Simulation summary

1. otherwise adsorbate-free AlAs(110), reaction CH3* → CH2* + H* (decomposition of an adsorbed fragment; the group's H moves to a surface Al atom that is two bonds from its site, and its C atom bonds to a surface As atom that is bonded to its site) at two bonded surface atoms (Al-CH3 and As-H), calculated in a cell of 1.36 square nanometers: r²SCAN+rVV10 (remark: charges from the smooth valence density) net charge on the reacting As atom from Bader analysis of the transition state -1.04 e, net charge on the reacting C atom from Bader analysis of the transition state -0.68 e, net charge on the reacting H atom from Bader analysis of the transition state -0.58 e